Calculated properties

one-shot HSE06 on r2SCAN+rVV10 orbitals and geometries run on freestanding (110)-oriented tetragonal HfO2 (P42/nmc) thin film with a thickness of 8 cation layers, 3.6 x 3.6 x 5.2 Å reference cell for hkl, uncovered surfaces (remark: this method missed its lab check; it may have no barrier to the lower form; only metastable; the k-mesh can miss a band edge) finished: depth of the bulk valence band maximum below the average of the two surface vacuum levels = 8.91 eV
r2SCAN+rVV10 run on freestanding (110)-oriented tetragonal ZrO2 (P42/nmc) thin film with a thickness of 6 cation layers, indexed with a = 3.6 Å, b = 3.6 Å, c = 5.2 Å, coverage of 1 HCl per 26 Å² on each surface (remark: not checked against measurements; the film left that phase as it relaxed, and what it became depends on the search; sensitive to the arrangement of H; the k-mesh can miss a band edge) finished: E_vac − E_VBM averaged over both surfaces = 7.87 eV, electron affinity averaged over both surfaces = 4.02 eV, calculated E_gap (counting any surface states) = 3.84 eV
r2SCAN+rVV10 run on freestanding (101)-oriented tetragonal Hf0.5Zr0.5O2 (P42/nmc) thin film with a thickness of 6 cation layers, hkl relative to a 3.6 Å × 3.6 Å × 5.2 Å cell, alternating Hf and Zr cation planes, unpassivated (remark: the same calculation in HSE06 missed its lab check; the k-mesh can miss a band edge) finished: depth of the bulk valence band maximum below the average of the two surface vacuum levels = 7.62 eV